DFT results

At the LAK on r2SCAN geometries level, a Zn atom (bonded to 4 O; 3.61 Å from the defect) at an O vacancy (charge 0; the missing O was bonded to 3 In and 1 Zn; nearest metals In at 1.3 Å, In at 2.1 Å, Zn at 2.2 Å, In at 2.9 Å and Ga at 3.0 Å) in amorphous form of InGaZnO₄ (remark: such values missed their lab check; a learned potential made the glass; the sign means little, as η is near 1) shows a ⁶⁷Zn NQCC (C_Q) of -11.7 MHz.